First-principles data

1. TiTaSi4 (110) surface (F222, orthorhombic), 4.1 Å slab: PBEsol (remark: doubtful) density of states N(E) averaged over approximately E_F ± 0.2 eV 0.698 states/eV per atom
2. HfTa2C3 (001) surface (Cmcm, orthorhombic), 4.5 Å slab: PBEsol density of states N(E) averaged over approximately E_F ± 0.2 eV 0.312 states/eV per atom
3. NiAuSn2 (P-3m1), (11-20) surface, 4.2 Å film: r²SCAN density of states N(E) averaged over approximately E_F ± 0.2 eV 0.409 states/eV per atom
4. Ni2AuAg (C2/m), (010) surface, 6.9 Å film: LDA density of states N(E) averaged over approximately E_F ± 0.2 eV 1.287 states/eV per atom, spin polarization near E_F -67.75 %, max. atomic spin moment m_s 0.634 μ_B